First-principles data

LDA predicts that WRu2Ni (space group P4/mmm) has a wavenumber of the lowest-lying optical phonon at the Brillouin zone centre (negative if imaginary) of 130.2 cm-1.